LDA (VWN) run on Co2EuSi2 (space group I4/mmm) finished: maximum spin magnetic moment on a single atom = 6.534 Bohr magnetons
PBE run on Cr21Mo2B6 (space group Fm-3m) finished: maximum spin magnetic moment on a single atom = 0.800 Bohr magnetons
HSE06 run on Fe2K3Cl7 (space group I4/mmm) finished: maximum spin magnetic moment on a single atom = 3.683 Bohr magnetons
PBE run on Mn2PbGeO6 (space group P4mm) finished: maximum spin magnetic moment on a single atom = 2.809 Bohr magnetons